Relaxed structures from a DFT study of Ca on In's site in InAl3P4 (P-43m)

They can include metastable forms and reference structures, such as a clean host or a free molecule. Learned potentials proposed many of the starting structures, and made any amorphous part.

A periodic cell (Al18CaIn5P24, net moment 1 μB), relaxed in DD-RSH-CAM with forces of up to 0.12 eV/Å left:
48
Lattice="-5.5794 -5.5794 5.5794 -5.5794 5.5794 5.5794 -5.5794 0 -11.1589" pbc="T T T"
P -7.021 1.435 -7.078
Al -8.362 -2.761 -5.556
In -5.553 0.004 -5.601
Al -8.304 2.719 -5.54
P -9.637 -4.056 -4.069
P -7.012 -1.42 -4.132
P -9.72 1.46 -4.114
Al -11.13 -2.778 -2.792
Al -5.585 -2.773 -2.787
Al -8.368 0.008 -2.795
Al -2.799 0.039 -2.791
Al -11.198 2.795 -2.785
P -4.102 -1.461 -1.469
P -7.041 1.475 -1.472
P -9.698 4.118 -1.481
P -7.021 -4.11 -1.435
P -9.703 -1.428 -1.445
P -12.611 1.451 -1.416
Ca -16.57 -0.09 -0.127
Al -8.366 -2.77 -0.002
In -11.149 0.002 0.026
In -5.577 -0.001 -0.046
Al -8.382 2.792 -0.011
P -9.708 -4.108 1.433
P -7.029 -1.422 1.431
P -4.103 1.44 1.425
P -12.627 -1.444 1.471
P -9.702 1.475 1.469
P -7.066 4.131 1.452
Al -5.642 2.721 2.714
Al -11.156 -2.785 2.78
Al -5.612 -2.77 2.785
Al -13.945 0.037 2.806
Al -8.375 0.002 2.781
Al -2.783 -0.043 2.763
P -3.878 3.866 3.86
P -7.066 -4.083 4.073
P -4.128 -1.459 4.123
P -9.718 -1.44 4.116
P -7.057 1.455 4.132
Al -8.367 -2.79 5.535
In -11.168 -0.006 5.584
In -5.569 0.004 5.56
Al -8.375 2.799 5.61
P -7.023 -1.471 7.013
P -9.734 1.455 7.035
P -7.049 4.088 7.045
Al -8.304 0.06 8.304

A periodic cell (Al18CaIn5P24, charge -1), relaxed in DD-RSH-CAM with forces of up to 0.12 eV/Å left:
48
Lattice="-5.5794 -5.5794 5.5794 -5.5794 5.5794 5.5794 -5.5794 0 -11.1589" pbc="T T T"
P -7.023 1.434 -7.061
P -9.713 -1.458 -7.022
Ca -11.157 -5.559 -5.579
Al -8.355 -2.776 -5.557
In -5.559 0.001 -5.618
Al -8.361 2.77 -5.615
P -7.006 -1.424 -4.131
P -9.7 1.461 -4.126
P -12.681 4.035 -4.053
P -9.618 -4.034 -4.04
Al -11.137 -2.773 -2.783
Al -5.581 -2.778 -2.783
Al -13.939 -0.033 -2.79
Al -8.37 0.007 -2.798
Al -2.796 0.032 -2.805
Al -11.186 2.765 -2.779
P -4.095 -1.471 -1.472
P -7.034 1.469 -1.475
P -9.688 4.106 -1.477
P -7.023 -4.113 -1.43
P -9.709 -1.421 -1.436
P -12.618 1.43 -1.426
Al -8.368 -2.765 -0.001
In -11.166 0.001 0.039
In -5.561 0.001 -0.048
Al -8.368 2.79 -0.004
P -9.714 -4.115 1.424
P -7.022 -1.417 1.426
P -4.115 1.433 1.421
P -12.638 -1.466 1.463
P -9.698 1.469 1.471
P -7.05 4.107 1.47
Al -11.157 -2.779 2.776
Al -5.599 -2.772 2.777
Al -13.939 0.031 2.799
Al -8.364 0.004 2.791
Al -2.799 -0.035 2.783
Al -5.55 2.768 2.772
P -7.114 -4.036 4.035
P -4.056 4.038 4.05
P -9.729 -1.427 4.123
P -7.038 1.465 4.117
Al -8.379 -2.776 5.549
In -11.177 -0.002 5.607
In -5.58 0.003 5.574
Al -8.376 2.768 5.611
P -7.023 -1.458 7.018
P -9.718 1.433 7.054

A periodic cell (Al18CaIn5P24, net moment 1 μB), relaxed in DD-RSH-CAM:
48
Lattice="-5.5794 -5.5794 5.5794 -5.5794 5.5794 5.5794 -5.5794 0 -11.1589" pbc="T T T"
P -7.049 1.413 -7.052
Al -8.306 -2.722 -5.648
In -5.551 0.009 -5.608
Al -8.391 2.769 -5.626
Ca -11.016 -5.442 -5.448
P -7.016 -1.43 -4.127
P -9.715 1.456 -4.137
P -9.445 -3.857 -3.861
Al -8.378 0.02 -2.809
Al -2.782 0.013 -2.792
Al -11.203 2.766 -2.809
Al -5.582 2.784 -2.804
Al -11.237 -2.724 -2.738
P -4.109 -1.471 -1.475
P -9.702 -1.433 -1.453
P -12.624 1.411 -1.461
P -7.04 1.458 -1.474
P -9.716 4.088 -1.47
P -7.027 -4.105 -1.443
Al -8.377 -2.777 0.006
In -11.171 0.002 0.026
In -5.569 -0.005 -0.04
Al -8.369 2.778 -0.006
P -9.706 -4.124 1.44
P -12.631 -1.485 1.435
P -7.036 -1.43 1.424
P -4.129 1.44 1.426
P -9.704 1.456 1.456
P -7.055 4.109 1.453
Al -5.622 -2.796 2.767
Al -13.891 -0.061 2.849
Al -8.372 -0.005 2.784
Al -2.812 -0.041 2.755
Al -11.149 2.795 2.784
Al -5.574 2.775 2.772
P -7.077 -4.087 4.074
P -4.158 -1.46 4.111
P -9.73 -1.443 4.106
P -7.049 1.456 4.106
P -4.094 4.066 4.066
Al -8.392 -2.802 5.53
In -11.167 -0.018 5.596
In -5.592 0.008 5.561
Al -8.369 2.778 5.588
P -7.05 -1.457 6.991
P -9.724 1.446 7.032
P -7.078 4.071 7.062
Al -8.394 -0.037 8.346

A periodic cell (Al18CaIn5P24, charge +3), relaxed in DD-RSH-CAM with forces of up to 0.15 eV/Å left:
48
Lattice="-5.5794 -5.5794 5.5794 -5.5794 5.5794 5.5794 -5.5794 0 -11.1589" pbc="T T T"
P -6.361 -0.827 -9.523
Al -8.205 0.107 -8.328
P -7.078 1.497 -6.839
Al -8.244 -2.686 -5.802
In -5.628 -0.087 -5.53
In -11.084 0.005 -5.529
Al -8.337 2.81 -5.37
P -12.539 -1.532 -4.159
P -7.153 -1.535 -4.084
P -10.301 -4.728 -3.964
P -9.725 1.48 -4.035
Al -13.809 -0.002 -2.879
Al -2.882 0.006 -2.882
Al -11.239 -2.921 -2.715
Al -8.427 -0.015 -2.742
Al -5.633 2.8 -2.739
Al -11.018 2.923 -2.687
P -14.933 -1.718 -1.647
P -7.133 -4.115 -1.468
P -9.765 -1.507 -1.488
P -4.167 -1.439 -1.502
P -12.545 1.462 -1.519
P -7.062 1.426 -1.421
P -9.599 4.051 -1.211
Al -8.443 -2.798 -0.019
In -11.153 -0.028 0.019
In -5.592 -0.012 -0.006
Al -8.286 2.716 0.16
P -7.104 -1.458 1.442
P -4.059 1.39 1.435
P -9.797 -4.091 1.45
P -9.716 1.418 1.511
P -12.631 -1.375 1.562
P -6.955 4.16 1.553
Al -5.51 -2.665 2.687
Al -5.496 2.72 2.747
Al -8.396 -0.018 2.824
Al -11.219 2.728 2.778
Al -14.078 -0.07 2.905
P -7.341 -3.747 3.797
P -9.771 -1.414 4.143
P -4.085 -1.381 4.052
P -6.945 1.409 4.108
Al -8.512 2.612 5.317
Al -8.457 -2.698 5.614
In -11.223 0.058 5.563
P -9.65 1.476 7.032
Ca -11.217 -0.003 10.251

A periodic cell (Al18CaIn5P24, charge +3), relaxed in DD-RSH-CAM:
48
Lattice="-5.5794 -5.5794 5.5794 -5.5794 5.5794 5.5794 -5.5794 0 -11.1589" pbc="T T T"
P -6.366 -0.835 -9.498
Al -8.223 0.119 -8.333
P -7.088 1.509 -6.85
Al -8.228 -2.658 -5.809
In -5.628 -0.066 -5.526
In -11.074 0.008 -5.545
Al -8.322 2.796 -5.345
P -12.53 -1.511 -4.163
P -7.145 -1.523 -4.083
P -9.722 1.469 -4.032
P -10.307 -4.742 -3.943
Al -13.789 0.02 -2.896
Al -2.894 0.001 -2.876
Al -11.239 -2.906 -2.715
Al -8.42 -0.014 -2.729
Al -5.624 2.811 -2.733
Al -11.011 2.911 -2.684
P -14.893 -1.756 -1.677
P -7.131 -4.113 -1.461
P -9.759 -1.509 -1.481
P -4.177 -1.444 -1.499
P -12.547 1.47 -1.513
P -7.06 1.447 -1.424
P -9.613 4.067 -1.218
Al -8.442 -2.8 -0.009
In -11.15 -0.025 0.012
In -5.604 -0.005 -0.013
Al -8.298 2.725 0.153
P -7.094 -1.447 1.423
P -4.066 1.394 1.412
P -9.798 -4.096 1.458
P -9.716 1.419 1.507
P -12.617 -1.372 1.558
P -6.965 4.158 1.559
Al -5.526 -2.662 2.679
Al -5.516 2.695 2.73
Al -8.395 -0.025 2.811
Al -11.222 2.726 2.776
Al -14.062 -0.074 2.906
P -7.332 -3.767 3.821
P -4.085 -1.389 4.036
P -6.955 1.405 4.109
P -9.761 -1.406 4.156
Al -8.54 2.591 5.306
Al -8.453 -2.684 5.62
In -11.234 0.048 5.562
P -9.666 1.471 7.035
Ca -11.219 -0.05 10.284

A periodic cell (Al18CaIn5P24, charge +2, net moment 3 μB), relaxed in DD-RSH-CAM:
48
Lattice="-5.5794 -5.5794 5.5794 -5.5794 5.5794 5.5794 -5.5794 0 -11.1589" pbc="T T T"
Al -8.412 0.043 -8.321
P -9.708 -1.454 -7.019
P -7.013 1.452 -7.036
Al -8.334 -2.757 -5.592
In -5.555 -0.003 -5.57
Al -8.316 2.758 -5.532
P -7.025 -1.441 -4.121
P -9.69 1.45 -4.126
P -9.607 -4.025 -4.032
P -12.782 3.948 -3.946
Al -11.171 -2.755 -2.772
Al -5.585 -2.789 -2.801
Al -13.897 0.043 -2.833
Al -8.355 0.005 -2.791
Al -2.823 -0.021 -2.825
Al -11.085 2.759 -2.744
P -7.041 -4.096 -1.457
P -4.132 -1.453 -1.465
P -9.691 -1.441 -1.464
P -7.039 1.47 -1.463
P -12.602 1.46 -1.449
P -9.683 4.133 -1.445
Al -8.367 -2.772 -0.004
In -11.134 -0.002 0.019
In -5.594 0.002 -0.027
Al -8.364 2.783 0
P -9.7 -4.096 1.447
P -4.127 1.454 1.448
P -7.043 4.136 1.443
P -12.601 -1.448 1.463
P -7.041 -1.439 1.456
P -9.697 1.473 1.459
Al -5.639 2.76 2.745
Al -11.153 -2.789 2.795
Al -5.549 -2.747 2.758
Al -13.921 -0.016 2.809
Al -8.377 0.009 2.784
P -7.16 -3.99 3.998
P -9.711 -1.436 4.113
P -7.04 1.449 4.122
Al -8.416 2.754 5.529
Al -8.408 -2.743 5.596
In -11.182 0.002 5.559
In -5.576 0.021 5.578
Ca -5.603 5.495 5.557
P -7.023 -1.452 7.019
P -9.719 1.445 7.031
P -9.534 -1.624 9.532
